beta-Si3N4, interstitial C atom (C(i)), in its lowest form at each charge / DD-r2SCAN (remark: not checked against measurements) / lowest of the three principal elastic dipole components, charge -2, Fermi level pinned to the VBM (positive = lattice dilation) -2.4 eV / intermediate principal double-force moment of the defect (elastic dipole, positive = expansive), charge -2, Fermi level at the top of the valence band 20.2 eV / P_max(q = -2, E_F = E_VBM), largest eigenvalue of the elastic dipole tensor (positive = expansion) 21.7 eV
Si(001)-(2×1):H surface, apart from the reacting sites, reaction SiH2Cl2(g) → SiH2Cl* + Cl* (dissociative adsorption) at the two atoms of one dimer (bare Si and bare Si), 2.36 nm² cell / HSE06-D3(BJ)//r2SCAN+rVV10 with a CCSD(T) cluster correction (remark: not checked against measurements) / adsorption energy before reaction (negative if bound) -0.40 eV / ΔE_rxn from the separated reactants to the product -2.43 eV